DFT results

LAK on r²SCAN geometries run on cubic ZnS (F-43m) with Al at 6.25% of the Zn positions and a dopant density of 1.6 × 10²¹ /cm³, periodically repeated neutral dopants, lattice constants fixed at the undoped r2SCAN values, no SOC (remark: not checked against measurements) finished: band velocity relative to the undoped band's (corrected for the array's band folding, at the Fermi surface) = 0.96, spectral weight kept by the unfolded band (at the Fermi surface) = 94 %, share of the band on Al (at the Fermi surface) = 5.0 %, share of the band on the replaced atom before doping (at the Fermi surface) = 3.0 %
TASK on r²SCAN geometries run on B-doped InGaZnO4 (R3m, 25% of Zn sites substituted, 3.1×10²¹ cm⁻³), non-SOC calculation, crystal with distinct Ga and Zn layers, ordered array of charge-neutral dopants, local symmetry C_s, undoped lattice constants from r2SCAN (remark: not checked against measurements; the host is distorted throughout the cell; another form is close in energy, and other methods may prefer it) finished: band velocity relative to the undoped band's (corrected for the array's band folding, at the Fermi surface) = 0.96, spectral weight kept by the unfolded band (at the Fermi surface) = 86 %, share of the band on B (at the Fermi surface) = 0.6 %, share of the band on the replaced atom before doping (at the Fermi surface) = 1.9 %